Computed values

* Ag4HgGe2S7 [Cc]: DFT (r2SCAN) bulk elastic modulus 51 GPa
* Cd₂GeAs₄ [Pnma, orthorhombic]: DFT (r2SCAN) bulk elastic modulus 50 GPa
* YBiTe₃ [R3̄m, rhombohedral]: r²SCAN+rVV10 bulk elastic modulus 28 GPa
* Tl₂TiO₃ [Pnma, orthorhombic]: r²SCAN+rVV10 bulk elastic modulus 34 GPa